Computed values

clean Mo(110) surface, C atom (bonded to 2 O and C, and to Mo of the surface) of intact adsorbed EtCOOH, surface coverage 0.89 nm⁻² by RPBE ΔSCF on r2SCAN+rVV10 geometries (remark: its lab check passed, but had no case like this) → carbon 1s electron binding energy below the Fermi level after calibration against a single experimental peak 286.49 eV